Computed values

crystal & symmetry & functional & result \\
\hline
Hg4Te3S & P-4m2 & r2SCAN+rVV10 & d$_{NN}$(Hg–S) 2.61 Å; d$_{NN}$(Hg–Te) 2.81 Å \\
PdCdF$_{6}$ & R$\bar{3}$ & DFT (r2SCAN) & d$_{NN}$(Pd–F) 1.92 Å; d$_{NN}$(Cd–F) 2.23 Å \\